Computed values

Calculations on a (001)-oriented Sc2SbS surface (Pnma) (13.1 Å slab) with r2SCAN yield a surface energy σ of 1.47 J/m². Calculations on Ir-site As (As_{Ir}) in B2 IrAl (Pm-3m) (1 of 16 replaced) with BEEF-vdW yield a density of states N(E) averaged over approximately EF ± 0.4 eV of 0.333 states/eV per atom. Calculations on PtAu8 (I4/mmm) with PBEsol yield a density of states N(E) averaged over approximately EF ± 0.2 eV of 0.302 states/eV per atom, an isotropic shear modulus μ (Hill approximation) of 29.05 GPa, an E_Hill of 82.84 GPa, an elastic tensor component C11 of 228.9 GPa, an elastic tensor component C12 of 152.2 GPa and an elastic tensor component C13 of 175.6 GPa. Calculations on KC2N2I (C2/m) with r2SCAN yield a unit-cell edge length a of 7.395 Å, a unit-cell edge length b of 4.534 Å and a c-axis length of 9.037 Å. Calculations on L12 Ni3Fe with LDA yield a density of states N(E) averaged over approximately EF ± 0.4 eV of 1.031 states/eV per atom, a spin polarisation of the electronic states near the Fermi level of -54.62 % and a maximum site-projected spin moment of 2.735 Bohr magnetons. As measured, Ni3Fe (Pm-3m) has an ordered moment of 3 μB (for Fe, ordered alloy, approximate value, neutron scattering). Calculations on Ga4Al6P5Sb5 (Cm) with HSE06 yield a calculated width of the largest electronic gap close to EF of 0.646 eV and a calculated ε(lowest unoccupied) − ε(highest occupied) of 0.646 eV. Calculations on Pd-site Li (Li_{Pd}) (4-fold site) in La2Pd3CuAl4 (P-4m2) (1 of 12 replaced) with r2SCAN yield a unit-cell edge length a of 4.406 Å, a c-axis length of 10.11 Å, an average distance from the dopant site to its 4 nearest neighbors of 2.605 Å and a relative change in volume per atom of 0.465 %. With PBEsol, we obtain for a thin film exposing the (100) face of WAgCu (approximately 11 Å thick) a density of states N(E) averaged over approximately EF ± 0.2 eV of 0.620 states/eV per atom. With HSE06+D3, we obtain for a 2D form of Hf2ZrTiSe8 (C2/m) (number of layers: 2) an energy of cleavage of 0.27 J/m². Calculations on MnPt2Cu6 (C2/m) with PBEsol (remark: not the ground state) yield a lowest zone-center optical phonon frequency (negative if imaginary) of 101.3 cm^-1. Calculations on Br-site Se (Se_{Br}) in PtBr2I2 (C2/m) (1 of 10 replaced) with LDA yield a calculated ε(lowest unoccupied) − ε(highest occupied) of 0.000 eV. With r2SCAN, we obtain for RuPdGeSi (Pmn21) a formation energy of -0.49 eV/atom. With r2SCAN, we obtain for a (100)-oriented La2PdO2 surface (I4/mmm) (5.9 Å slab) an E_vac − EF of 2.70 eV. With PBEsol, we obtain for Mo3Al8 (C2/m) a formation energy of -0.33 eV/atom. With r2SCAN, we obtain for the (110) surface of V5Sb4 (I4/m) (13.8 Å film) a mean nearest-neighbour distance of 2.626 Å, a slab thickness d between the centres of the outermost atoms of 11.80 Å and a shortest interatomic contact of 2.500 Å. Calculations on Sc4Ru2PdGa (R-3m) with HSE06 yield a density of states N(E) averaged over approximately EF ± 0.2 eV of 0.300 states/eV per atom.